DFT results

interstitial H in amorphous In-W-Zn oxide (In:W:Zn = 3:1:2), 155-atom sample no. 2, Fermi level at the conduction band minimum, against ½H2 by DFT-HSE06 (remark: a learned potential made the glass; not checked against measurements; includes a lasting rearrangement of the glass) → minimum formation energy across sites in the -1 charge state (O–H configuration with two electrons trapped nearby) -1.01 eV
an O vacancy in amorphous In-Zn oxide (In:Zn = 1:3), 153-atom sample no. 1, Fermi level at the conduction band minimum, against ½O2 by HISS (remark: a learned potential made the glass; not checked against measurements) → formation energy at the most stable site in charge state +2 2.51 eV